Calculated properties

Compound	Symmetry	Case	Theory	Remark	Mean initial-state Mo 3d binding energy shift of 3 atoms at 1.8 Å from the defect centre, relative to the pristine crystal [eV]	Mean initial-state S 2p binding energy shift of 6 atoms at 3.4 Å from the defect centre, relative to the pristine crystal [eV]	Mean initial-state S 2p binding energy shift of 6 atoms at 3.6 Å from the defect centre, relative to the pristine crystal [eV]
molybdenite (molybdenum disulfide)	P63/mmc, #194	complex formed by F replacing S and O replacing S, 2H structure, lattice parameters fixed at measured values, net charge +1	DFT (r2SCAN)	such values missed their lab check, which had only other elements	1.02	0.51	0.52